Calculated properties

## bixbyite In2O3, Si(O) center, relaxed off-site Si, interstitial–vacancy-like configuration, defect charge +4
HSE06 results
d(Si–In) for the 4th closest In atom among the neighbours of Si and of its initial site: 4.78 Å
k_stretch(Si–In) for the 4th closest In to Si among those adjacent to it or to its initial site: 0.3 eV/Å²